DFT results

AbA/CaC/BcB/CaC/AbA/BcB stacking of 6-layer WS2, sites lettered from the bottom, anions in capitals | r2SCAN+rVV10 | interlayer spacing between layers 1 and 2 from the bottom (nearest atomic planes): 3.132 Å | interlayer spacing between layers 2 and 3 from the bottom (nearest atomic planes): 3.121 Å | interlayer spacing between layers 3 and 4 from the bottom (nearest atomic planes): 3.119 Å | interlayer spacing between layers 4 and 5 from the bottom (nearest atomic planes): 3.121 Å | interlayer spacing between layers 5 and 6 from the bottom (nearest atomic planes): 3.132 Å